We ran r2SCAN on LaYMg4Cd2 (space group P4/mmm, tetragonal) and found that its formation energy from the elements is -0.17 eV per atom.
We ran HSE06 on a (110)-oriented surface of NbMo8 (space group I4/mmm, tetragonal) (thickness t = 20.0 Å) and found that its calculated bandgap is 0.00 eV.
When Te substituting for Nb in ilmenite-type LiNbO3 (space group R-3) (1 in 8) is calculated with PBEsol, the calculated maximum gap around the Fermi energy is 2.280 eV and the calculated HOMO-LUMO gap is 0.128 eV. When undoped LiNbO3 (R3c) is measured, the optical gap is 3.8 eV (optical absorption).
We ran r²SCAN+SOC on Au3CuIn (space group P21/c) (remark: doubtful: it includes the strain energy of another functional's geometry) and found that its formation energy from the elements is -0.11 eV per atom.
We ran TM on Cu at the Ni position in MnNiN2 (space group I-42d, tetragonal) (substituted fraction x = 1/8) (remark: doubtful: it includes the strain energy of another functional's geometry) and found that its ΔE_sub is 0.66 eV.
We ran PBEsol on ordered Ga0.2Al0.8As (space group I-4m2, tetragonal) and found that its mh* (harmonic average over directions) is 0.203 m_e, its Hill-averaged shear modulus GH is 40.26 GPa, its VRH Young's modulus is 101.7 GPa, its Poisson's ratio (Hill) is 0.264 and its theoretical Vickers hardness (Hv, empirical model) is 6.079 GPa.
When LaYAuZn (space group P4mm, tetragonal) is calculated with HSE06, the electronic density of states near the Fermi level (within about 0.4 eV) is 0.652 states/eV per atom.
We ran PBEsol on Tl3AsSeS2 (space group Cm, monoclinic) and found that its incompressibility is 25 GPa.
We ran PBEsol on a neutral Cu vacancy defect (4-fold site) in Ca3Cu3Zn8 (space group C2/m, monoclinic) (28-atom simulation cell, with respect to the elemental phases) and found that its E_f is 0.65 eV.
When Ge at the Ga position (site 1 of 2) in ordered FeGa0.5Al0.5 (space group Pm-3m, cubic) (substituted fraction x = 1/8) is calculated with r2SCAN (remark: doubtful: the run may have ended in a false, metastable or unconverged electronic or spin state), the electronic density of states near the Fermi level (within about 0.4 eV) is 1.026 states/eV per atom, the DOS spin polarization near EF is -70.97 %, the cell spin magnetic moment is 34.74 Bohr magnetons and the maximum site-projected spin moment is 2.385 Bohr magnetons.
We ran r²SCAN+rVV10 on a (11-20)-oriented surface of LaPtAs (space group P-6m2, hexagonal) (thickness t = 10.8 Å) and found that its electronic density of states near the Fermi level (within about 0.2 eV) is 0.321 states/eV per atom.
When a (010)-oriented surface of MgPdF4 (space group Cmmm, orthorhombic) (thickness t = 6.7 Å) is calculated with HISS (remark: doubtful: it includes the strain energy of another functional's geometry), the surface formation energy is 0.49 J/m².
When a (10-10)-oriented surface of Al3As2Sb (space group P63mc, hexagonal) (thickness t = 10.7 Å) is calculated with HSE06, the surface formation energy is 0.59 J/m².
When Mn2Fe3Pd3Ni2 (space group P4mm, tetragonal) is calculated with r2SCAN (remark: not the ground state), the electronic density of states near the Fermi level (within about 0.2 eV) is 0.658 states/eV per atom, the DOS spin polarization near EF is -61.05 % and the maximum site-projected spin moment is 4.146 Bohr magnetons.
We ran HSE06 on Ni4Au2Ag3 (space group C2/m, monoclinic) (remark: doubtful: it includes the strain energy of another functional's geometry) and found that its formation energy from the elements is 0.04 eV per atom.
We ran HSE06 on Sc3HfZr2Ru3Ir3 (space group Imm2, orthorhombic) and found that its electronic density of states near the Fermi level (within about 0.4 eV) is 0.184 states/eV per atom and its excess enthalpy over a mechanical mixture of F-43m ScZrRuIr and F-43m ScHfRuIr is 0.523 meV/atom.